Calculated properties

The (100) face of tantalum aluminum silicide (Ta4AlSi) (I422, #97) (6.2 Å slab) was studied in DFT-r2SCAN, where its vacuum work function equals 3.85 eV.

Within r²SCAN+SOC, the (110) face of ruthenium platinum phosphide (RuPtP) (F-43m, #216) (15.7 Å slab) is found to have a vacuum work function of 4.88 eV.

Within DFT-PBEsol, the (001) surface of UB2C (Pmma) (8.1 Å film) is found to have a vacuum work function of 4.77 eV.

A (100)-oriented film of Hf-Pt-Cu compound HfPt2Cu (~8 Å thick ({110} of the parent tetragonal lattice)) was studied in optB88-vdW, where its vacuum work function equals 4.91 eV.

Within DFT-HSE06, the (11-20) face of Ta-Cu compound TaCu2 (P6/mmm, #191) (6.3 Å slab) is found to have a vacuum work function of 4.93 eV.

A (001) film of LaCuIn2 (about 11 Å thick (on the ordered crystal's own axes), with Al for the outermost In) was studied in v2-sregTM, where its vacuum work function equals 4.02 eV.

The (110) face of Ta-Ru compound Ta2Ru (P4/mmm, #123) (6.7 Å slab) was studied in BEEF-vdW, where its vacuum work function equals 4.71 eV.

Within TASK, a (11-20)-oriented film of magnesium yttrium arsenide (Mg2YAs2) (~11 Å thick, indexed on the ordered crystal's axes, outermost Mg replaced by Al) is found to have a vacuum work function of 3.76 eV.

The (110) surface of Ti2NbSn (Cmcm) (10.4 Å film) was studied in vdW-DF3-opt2, where its vacuum work function equals 4.34 eV.

The (001) surface of IrPtGe2 (P21/m) (18.6 Å film) was studied in DFT-HSE06, where its vacuum work function equals 4.57 eV.

The (001) face of Pd-Au-Cu compound PdAuCu3 (C2/c, #15) (8.7 Å slab) was studied in TASK, where its vacuum work function equals 4.57 eV.

The (001) face of Y-Co-Al compound YCoAl2 (Cmcm, #63) (7.0 Å slab) was studied in DFT-PBEsol, where its vacuum work function equals 3.98 eV.